Computed values

According to rev-vdW-DF2, AlH(CH3) adsorbed on Al-terminated γ-TiAl(110) precovered with 4.4 N(CH3)2 per nm² (1.37 nm² cell) (remark: the layer rearranges into a higher form than its reference, and a lower one may exist) has a nearest-neighbor distance from adsorbate Al to surface Al of 2.65 angstrom, a nearest surface Ti distance from adsorbate Al of 2.77 angstrom, a nearest surface Ti distance from adsorbate H of 1.87 angstrom, a d(Al–C) in the adsorbate of 2.01 angstrom, a d(C–H) in the adsorbate of 1.10 angstrom and a d(Al–H) in the adsorbate of 1.88 angstrom.
At the PBEsol on HSE06 geometries level, Zr on Al's site next to a vacancy of N in wurtzite AlN (space group P63mc) (charge 0, spin 1, about Cs symmetry, nucleus: Al with 3 N at 1.90 to 1.92 Å, 2.93 Å from the atom with the most spin, mean of 2 alike) shows a ²⁷Al quadrupolar coupling constant of 3.77 MHz and a net unpaired spin inside the atomic Voronoi polyhedron of 0.196 electrons.
According to DFT-HSE06, interstitial H near the interface of Si3N4 on the polar faces of GaN (3.7 Å into the GaN from interface 1, the Ga face, (0001), of GaN against Si3N4, bonded to 1 N at charge +1, bonded to 2 Ga at charge -1) (remark: one site in one model; a metastable level; the H stays a proton, with its electrons on the stack's own atoms; its depth differs with its charge; this method missed its lab check; includes rebonding) has a trap energy E_T − E_v in GaN band-edge reference, vertical transition -1 → 0 of 1.07 eV, an energy gained by relaxing the defect in charge state 0 from the geometry of charge state -1 of 1.32 eV and a ΔQ (0/-1) of 6.0 amu^½ Å.
According to r²SCAN+rVV10 on rev-vdW-DF2 geometries, an ordered monolayer of the thiol C18H38S (R-SH → RS* + H*, R = octadecyl, H* on a surface anion) on bare (0001) surface of α-Al2O3 (2.56 molecules per nm², 1 per cell) (remark: not checked against measurements) has an average reaction energy per adsorbate (uncoated surface and gas as reference, negative = favourable) of -2.92 eV.
At the HSE06 on r²SCAN geometries level, a Ga atom (bonded to 5 O; to 4 O without the defect; 2.64 Å from the defect) at interstitial H (charge -1; as a hydroxyl; nearest metals Zn at 2.5 Å, Ga at 2.6 Å, Ga at 2.6 Å, Zn at 2.7 Å and Zn at 2.9 Å) in gallium zinc oxide (amorphous, 1 Ga per 1 Zn) (remark: such values missed their lab check; a learned potential made the glass; metals trap two of the electrons) shows a C_Q (e²qQ/h) of ⁷¹Ga of -9.9 MHz.
According to DFT-r2SCAN, the (B_C + Ge_C) complex in cubic diamond (carbon) (in its lowest form at each charge) (remark: the pair may not be bound) has a ΔV_rel (q = -1, E_F = E_V) of 12.7 Å3, an Ω_rel for q = -1 with E_F at the conduction-band minimum of 11.9 Å3, a gradient of formation energy against tensile biaxial strain, (001) plane, charge -1, p-type limit (E_F at VBM) of -638 meV/%, a dE_f/dε for uniaxial stress ∥ [110] (ε > 0 in tension, q = -1, E_F = E_VBM, min. over orientations) of -316 meV/% and a maximum strain derivative of the defect formation energy over orientations, uniaxial tension along [110], charge state -1, Fermi level at the VBM of -314 meV/%.
According to RPBE on r²SCAN geometries, substitutional beryllium on an zirconium site in a-ZrB2 (mean over sites) (remark: not checked against measurements; a learned potential made the glass; sites were chosen for an easy hop of the host's atom) has a migration barrier into a neighboring Zr vacancy of 0.60 eV.
At the rev-vdW-DF2 level, an antiparallel bilayer with CdCl2 over SnSe2 in the intermediate stacking half-way from AbC AcB to AbC BaC (sites lettered from the bottom, anions in capitals, strained to a common lattice) (remark: not checked against measurements) shows a potential step (top vacuum minus bottom vacuum) of 65.6 mV.
According to DD-r²SCAN, Be on Ga's site next to Ca on Ga's site in wurtzite GaN (space group P63mc) (in its lowest form at each charge) (remark: the pair may not be bound; not checked against measurements) has a lowest principal value of the force dipole tensor at defect charge q = -2, Fermi level at the top of the valence band (positive when it dilates the crystal) of 5.7 eV, a middle eigenvalue of the elastic dipole tensor, charge state -2, E_F at the valence band maximum (positive for lattice expansion) of 6.7 eV and a largest principal value of the elastic dipole tensor in charge state -2 with the Fermi level at the VBM (positive for lattice expansion) of 7.5 eV.
At the DFT-r2SCAN level, an ordered alloy with rhodium at a site fraction x = 1/16 on the molybdenum sublattice of molybdenum (space group Im-3m, #229) (neutral Mo15Rh cell of symmetry Pm-3m, in tension along [100], other stresses relaxed) shows a transverse strain ε_⊥ orthogonal to [010] and the load under an applied tensile strain of 12.5% of -3.7 %, a transverse strain ε_⊥ orthogonal to [010] and the load under an applied tensile strain of 13.8% of -4.2 % and a transverse strain ε_⊥ orthogonal to [010] and the load under an applied tensile strain of 15% of -4.7 %.
According to B3LYP-D4/C-PCM, the solvated second intermediate (INT2) in H3O⁺-assisted HF cleavage of the Si-Ge bond of cluster Si(GeH3)2(OH)-GeH3 (SiGe model) in aqueous solution (3 further explicit waters, etchant at 1 mol/L, its parts already together, associative path; at this point: with the bond broken and a new group on the center) has a Si–Ge_LG distance (LG: leaving group) of 4.175 angstrom, a Si–F distance to the incoming group of 1.663 angstrom and an entering group–reaction centre–leaving group bond angle of 88 deg.
According to DFT-r2SCAN, hydrogen interstitial defect in amorphous In-Hf-Zn oxide of metal composition In:Hf:Zn = 3:1:2 (remark: a learned potential made the glass; not checked against measurements) has a standard deviation over sites of the lowest single-hop barrier for proton transfer to another O, charge +1 of 0.24 eV.
According to RPBE//rev-vdW-DF2, the reaction 12 ScSi(s) + [Sc(N(CH3)2)3]2(g) → 8 ScH2(s) + 6 ScN(s) + 12 SiC(s) + 10 H2(g) (remark: this method missed its lab check, putting depositions too far uphill) has a ΔE_elec of reaction of -9.55 eV, a Gibbs free energy of reaction at 200 °C and 1 bar partial pressure of each gas of -16.12 eV, a Gibbs free energy of reaction at 300 °C and 1 bar partial pressure of each gas of -16.69 eV and a Gibbs free energy of reaction at 400 °C and 1 bar partial pressure of each gas of -17.31 eV.
At the RPBE//rev-vdW-DF2 level, the MoF5 adsorbate on the silicon-terminated (110) face of Mo3Si already covered by 8.9 additional silicon atoms per square nanometer (1.35 nm² cell) (remark: the same calculation in rev-vdW-DF2 missed its lab check on clean surfaces; an adsorbed state may be short-lived) shows a coverage-induced change in adsorption energy from the clean surface (positive if weaker) of 0.72 eV.
At the DFT-HSE06 level, an O atom (bonded to 3 Al at 1.77 to 1.83 Å; 2.3 Å from the defect's centre; 4.7 Å into the amorphous Al2O3 from the interface) at an O vacancy (charge 0; 4.3 Å into the amorphous Al2O3 from the interface) in a stack of amorphous Al2O3 film on amorphous InGaZnO4 (remark: one small model of the interface) shows an O IAO charge (ground state) of -0.91 e.
According to DFT-r2SCAN, the (Sb_Ge + F_i) complex in germanium (at the measured lattice, charge 0) (remark: such values missed their lab check; one k-point can split like atoms by about 0.3 eV) has a mean initial-state Ge 2p binding energy shift of 3 atoms at 2.5 Å from the defect centre, relative to the pristine crystal of 0.09 eV, a mean initial-state Ge 2p binding energy shift of 3 atoms at 3.1 Å from the defect centre, relative to the pristine crystal of -0.04 eV, a mean initial-state Ge 2p binding energy shift of 3 atoms at 3.7 Å from the defect centre, relative to the pristine crystal of -0.08 eV, a ΔE_B(Ge 2p) w.r.t. perfect bulk (initial-state approx., 1 atom, 3.8 Å from defect center) of 0.01 eV, a mean initial-state Ge 2p binding energy shift of 4 atoms at 4.2 Å from the defect centre, relative to the pristine crystal of 0.02 eV and a mean initial-state Ge 2p binding energy shift of 3 atoms at 5.5 Å from the defect centre, relative to the pristine crystal of -0.16 eV.
At the LAK on r²SCAN geometries level, an O atom (bonded to 1 Ga and 2 Zn; 3.37 Å from the defect) at interstitial H (charge +1; as a hydroxyl; nearest metals Ga at 2.3 Å, Ga at 2.4 Å, Ga at 2.6 Å, Zn at 2.6 Å and Zn at 3.0 Å) in amorphous Ga-Zn oxide (Ga:Zn = 2:1) (remark: such values missed their lab check; a learned potential made the glass) shows a C_Q (e²qQ/h) of ¹⁷O of 4.15 MHz.
At the r²SCAN+rVV10 level, the band of the antisymmetric deformation of CH3 bonded to N (mixed with the umbrella of CH3 bonded to N; the higher in wavenumber of 2 such; 2 modes per cell) at the reacting site before the step NMe2* → NMe* + CH3* (earlier: NMe2 is adsorbed alone) on pristine Ru(0001) (1.0 nm² cell) (remark: not checked against measurements) shows an IR intensity per cell with the field normal to the surface of 4.5 km/mol.
At the DFT-r2SCAN level, an In atom (neighbours O at 2.06, 2.07, 2.29, 2.40 and 2.49 Å; H at 1.83 Å; nearest metal Ga at 2.99 Å; 1.83 Å from the defect) at interstitial H (charge -1; as H on metal; nearest metals In at 1.8 Å, In at 2.3 Å, In at 2.7 Å, In at 3.0 Å and Ga at 3.2 Å) in amorphous In-Ga-Zn oxide (In:Ga:Zn = 3:1:1) (remark: such values missed their lab check, which had only other elements; a learned potential made the glass; usually not the lowest form at this charge) shows a quadrupole coupling constant C_Q of ¹¹⁵In of 343 MHz and an asymmetry parameter η of the electric field gradient tensor of 0.80.
At the B2GP-PLYP-D3(BJ)//ωB97X-D3(BJ) level, the gas-phase dissociative electron attachment e⁻ + GaMe3(py) → GaMe2(py)⁻ + CH3 (py: pyridine) (remark: not checked against measurements; a ground state's spin is unsure) shows a thermochemical threshold at 0 K of 2.72 eV.
According to r²SCAN+rVV10//rev-vdW-DF2, the reaction SiH3CH3* → SiH2CH3* + H* on Si-terminated CoSi2(111) precovered with 2.7 Me-amd per nm² (1.49 nm² cell, Me-amd: N,N'-dimethylacetamidinate) (remark: the same calculation in rev-vdW-DF2 missed its lab check on clean surfaces' barriers; the layer rearranges into a lower form than its reference; the layer has a lower arrangement that the search missed; counts from the reactant's rearranged layer; the top may be too high, as its layer is in a higher form than the reactant's) has a forward activation barrier from the adsorbed reactant of 0.62 eV.
According to DFT-HSE06, the (Cl_C + Ti_Si) complex in 4H-carborundum (4H polytype, charge -1, spin 1, on the quasi-cubic site of C and the quasi-cubic site of Si, about Cs symmetry, nucleus: Ti with 4 C at 2.05 to 2.47 Å and 1 Cl at 2.37 Å, part of the defect and with the most spin) (remark: transition-metal guests' couplings missed their lab check; much of the isotropic part may be the PAW potential's error; the orbital term is left out, and may be large) has a ⁴⁷Ti isotropic hyperfine coupling constant of 26.9 MHz.
According to harmonic transition-state theory on optB88-vdW//rev-vdW-DF2, the surface reaction SiI2N(CH3)2* → N(CH3)2* + SiI2* on C54 TiSi2(131) (Si/Ti termination, a < b < c setting) (remark: the same calculation in rev-vdW-DF2 missed its lab check on barriers; further bonds break past the saddle) has a log₁₀(k_−1/s⁻¹), reverse step, per site with θ = 1 for each reacting adsorbate, T = 300 °C of 7.9.
According to PBE0-D3(BJ) on r²SCAN+rVV10 geometries, the reaction Hf-O + HBr → Hf-Br + H-O of one molecule with one Hf-O bond in Hf2Si2O5N2 with an amorphous structure (at one 2.27 Å bond picked as typical, with the attacked Hf bonded to 5 O and 2 N, and the leaving O to 3 Hf at angles of 101° and 106° to the bond) (remark: a learned potential made the glass) has a theoretical zone-centre energy gap of the cell prior to the molecule's arrival of 5.32 eV.
According to HSE06-D3(BJ)//r²SCAN+rVV10, the ligand transfer F* + Zn(acac)2 → acac* + ZnF(acac), which hands acac to a top Li atom (originally bonded to 5 F) on LiF(100) (1.18 nm² cell) (remark: not checked against measurements; crowded by its periodic images) has a binding energy of the reactant on the surface before reaction (negative if bound) of -1.57 eV.
According to LC-ωPBE-D3(BJ)/SMD//B3LYP-D4, H2O2-mediated Hf–O bond cleavage in Hf(OH)3–OAl(OH)2(H2O) in water, a cluster model of doped or mixed HfO2, with the O–O bond of H2O2 retained (3 further explicit waters, etchant at 1 mol/L, a path on which the metal first binds the new group) (remark: this method missed its lab check; includes the metal's uptake of water; the metal may hold too few waters; forms with a further bridge, which can be much lower, were left out) has a ΔG‡(TS1) vs. separated reactants (Hf–O formation, 25 °C) of -46.2 kJ mol⁻¹ and a Gibbs free energy of TS3 (3 H transfers) relative to the separated reactants at 25 °C of -55.7 kJ mol⁻¹.
According to HSE06-D3(BJ)//r²SCAN+rVV10, the etch step (*Si)(*SiH)2SiI + I2(g) → (*SiH)2SiI2 + *SiI (I2 breaking the Si-Si back bond) on Si(110), with one H on each top Si atom (1.25 nm² cell) (remark: not checked against measurements) has a reaction energy E_rxn of product formation at the best site located, referenced to infinitely separated reactants of -0.09 eV.
At the r²SCAN-D4/SMD//B3LYP-D4 level, the aqueous hydrolysis by water of the Ti-O bond in the titanium silicate cluster model TiF3-OSi(OH)3 (3 further explicit waters, in pure water, hydrolysis) (remark: this method missed its lab check; includes the metal's uptake of water; the metal may hold too few waters; forms with a further bridge, which can be much lower, were left out) shows a Gibbs energy change ΔG for forming the prereaction complex from the separated reactants at 25 °C of -50.9 kJ mol⁻¹ and a Gibbs free energy of the product complex relative to the separated reactants at 25 °C of -29.5 kJ mol⁻¹.
According to DFT-r2SCAN, ZnTe (F-43m) with P on 1.56% of the Te sites (2.8×10²⁰ cm⁻³) (periodic array of neutral dopants, at the undoped r2SCAN+rVV10 lattice, no spin-orbit coupling) (remark: the same calculation in HSE06 missed its lab check) has a theoretical change in the gap between the host-like VBM and CBM on doping of -0.022 eV.
At the DD-r²SCAN + one-dimensional multiphonon theory with HSE06 coupling level, Sc_Sn in rutile tin(IV) oxide (net spin 2 μB at charge +1 and 1 μB at charge 0) (remark: from an extrapolated curve; other routes probably dominate; such values missed their lab check badly, and real capture can be far faster) shows a direct MPE electron capture cross section at 300 K (initial charge +1) of 1.4e-24 cm².
At the LAK on r²SCAN geometries level, an O atom (bonded to 4 Ga; 3.91 Å from the defect) at an O vacancy holding two H (charge +2; as one H on metal and a hydroxyl; the missing O was bonded to 2 Ga and 1 Zn; nearest metals Ga at 1.9 Å, Ga at 2.2 Å, Zn at 2.6 Å, Ga at 3.0 Å and Ga at 3.6 Å) in amorphous oxide with a metal composition of In:Ga:Zn = 1:4:1 (remark: such values missed their lab check; a learned potential made the glass) shows a C_Q (e²qQ/h) of ¹⁷O of 1.50 MHz.
At the rev-vdW-DF2 level, a single Nb atom adsorbed on monolayer 1T-ZrS2 (remark: the same calculation in r2SCAN+rVV10 missed its lab check on barriers) shows an activation energy for adatom hopping along the easiest direction of 1.212 eV.